DFT results

According to r2SCAN-D4//ωB97X-D3(BJ), the gas-phase dissociative electron attachment e⁻ + Mo(PhEt)(CO) → Mo(PhEt)⁻ + CO (PhEt: ethylbenzene) (remark: not checked against measurements) has a thermochemical onset at 0 K of 1.84 eV.